First-principles data

With PBE force theorem, mean field, we obtain for CsRuO₃ in P-6m2, hexagonal (transition: Néel) a mean-field T_N from force-theorem exchange parameters of 290 K.